First-principles data

Compound & Symmetry & System & Functional & Remark & Result \\
\hline
L12 Pt$_3$Al & - & under biaxial strain of -0.8% in the (110) plane & HISS+SOC & - & density of states within about 0.2 eV of the Fermi level 0.460 states/eV per atom; mean Fermi velocity 4.331 10⁵ m/s; energy relative to the unstrained cell 2.205 meV/atom; mean in-plane stress, positive in tension -3.337 GPa \\
intermetallic CrMn$_2$Ga & Fm$\bar{3}$m, #225 & - & SOGGA & doubtful & density of states within about 0.2 eV of the Fermi level 0.788 states/eV per atom; mean Fermi velocity 2.206 10⁵ m/s; spin polarisation near the Fermi level -75.22 %; shear modulus (Hill average) 100.6 GPa; Young's modulus (Hill average) 263.1 GPa; elastic constant C11 318.6 GPa \\
YZr$_2$B$_6$ (yttrium zirconium boride) & P6/mmm, #191 & - & r²SCAN & - & density of states within about 0.2 eV of the Fermi level 0.167 states/eV per atom \\
CaPt$_6$B$_2$ (calcium platinum boride) & P6/mmm, #191 & - & mBEEF & - & density of states within about 0.2 eV of the Fermi level 0.279 states/eV per atom \\
intermetallic ScZr$_3$Al$_2$ & P$\bar{4}$m2, #115 & - & r²SCAN & - & density of states within about 0.2 eV of the Fermi level 0.713 states/eV per atom; Drude plasma energy (mean over directions) 2.976 eV; Drude plasma energy (in the basal plane) 3.174 eV; Drude plasma energy (along c) 2.533 eV; resistivity times mean free path, ρλ (mean over directions) 19.67 10⁻¹⁶ Ω m²; resistivity times mean free path, ρλ (in the basal plane) 17.19 10⁻¹⁶ Ω m² \\
RbCo$_2$P$_2$ (rubidium cobalt phosphide) & I4/mmm, #139 & - & GGA-PBEsol & - & density of states within about 0.2 eV of the Fermi level 0.453 states/eV per atom \\
intermetallic Sc$_2$CuAl$_3$ & P$\bar{6}$m2, #187 & - & PBEsol+SOC & - & density of states within about 0.2 eV of the Fermi level 0.587 states/eV per atom \\
intermetallic ScPtCoIn & F$\bar{4}$3m, #216 & - & rSCAN & - & density of states within about 0.2 eV of the Fermi level 0.314 states/eV per atom; mean Fermi velocity 6.075 10⁵ m/s; spin polarisation near the Fermi level 35.68 %; largest spin moment on one atom 1.497 μB \\
Ba$_2$N$_2$H & C2/c, #15 & under biaxial strain of +2% in the (001) plane, other dimensions fixed & r2SCAN+SOC & - & density of states within about 0.2 eV of the Fermi level 0.412 states/eV per atom; energy relative to the unstrained cell 3.146 meV/atom; mean in-plane stress, positive in tension 1.148 GPa \\
intermetallic HfCu$_6$Ga & P4/mmm, #123 & at the lattice parameters of HfRh$_6$Ga & DFT-LDA & - & density of states within about 0.2 eV of the Fermi level 0.617 states/eV per atom \\
intermetallic YPt$_2$In & Fm$\bar{3}$m, #225 & - & mBEEF & - & density of states within about 0.2 eV of the Fermi level 0.418 states/eV per atom; mean Fermi velocity 8.781 10⁵ m/s \\
intermetallic LaPd$_4$Pt & Cmmm, #65 & - & DFT-LDA & - & density of states within about 0.2 eV of the Fermi level 0.750 states/eV per atom \\
HfTa3C2N2 & P3m1 & - & SCAN & - & density of states within about 0.2 eV of the Fermi level 0.369 states/eV per atom \\
intermetallic TiIn$_3$ & I4/mmm, #139 & - & HSE & - & density of states within about 0.2 eV of the Fermi level 0.385 states/eV per atom; mean Fermi velocity 5.996 10⁵ m/s \\
Ti$_2$Ga$_3$N$_5$ (titanium gallium nitride) & Imm2, #44 & - & HSE & - & density of states within about 0.2 eV of the Fermi level 0.158 states/eV per atom \\
ordered Ba$_{0.5}$Ca$_{0.5}$IrGe$_3$ & Amm2, #38 & at 12 GPa & GGA-PBEsol & - & density of states within about 0.2 eV of the Fermi level 0.341 states/eV per atom \\